Calculated properties

Compound, Space group, Method, Remark, Energy of formation [eV/atom]
HgZn2S2Te, Imm2, r²SCAN+SOC, doubtful: it includes the strain energy of another functional's geometry, -0.60
PdGa2, Fm-3m, HSE, doubtful: it includes the strain energy of another functional's geometry, -0.53
Hg3BiClI2, Pm, AM05, -, -0.45
AgMgBO3, P-1, SevenNet-0 (machine-learned potential), -, -1.97